Computed values

r2SCAN meta-GGA gives SnTi6Sb (P-6m2, no. 187) (under 7.5 GPa) an a-axis lattice constant of 5.771 Å, a lattice parameter c of 4.666 Å, a calculated density of 6.510 g/cm³, an average nearest-neighbor distance ⟨dNN⟩ of 2.850 Å and an average nearest-neighbor distance at the 12-coordinate Sn site of 2.886 Å. DFT (PBEsol) predicts that zirconium silicate (ZrSiO4) (F-43m, no. 216) (under 1.5 GPa) has an a-axis lattice constant of 8.215 Å, a calculated density of 2.196 g/cm³, an average nearest-neighbor distance ⟨dNN⟩ of 1.674 Å and an average nearest-neighbor distance at the 4-coordinate Zr site of 1.935 Å. As measured, ZrSiO4 (zircon, I41/amd) at ambient pressure has a density of 4670 kg/m³. DFT (PBE) gives SnCO4 (I-4) an a-axis lattice constant of 4.842 Å, a lattice parameter c of 6.725 Å, a calculated density of 4.101 g/cm³, an average nearest-neighbor distance ⟨dNN⟩ of 1.504 Å, a shortest Sn nearest-neighbour distance of 2.000 Å and a longest Sn bond length in the first coordination shell of 2.000 Å. PBE+D3(BJ) gives ReMo3S8 (P-6m2, no. 187) (+1.5% biaxial strain parallel to (0001)) an a-axis lattice constant of 3.195 Å, a lattice parameter c of 23.87 Å, a calculated density of 5.748 g/cm³, an average nearest-neighbor distance ⟨dNN⟩ of 2.405 Å, a shortest Re nearest-neighbour distance of 2.389 Å and a longest Re bond length in the first coordination shell of 2.389 Å.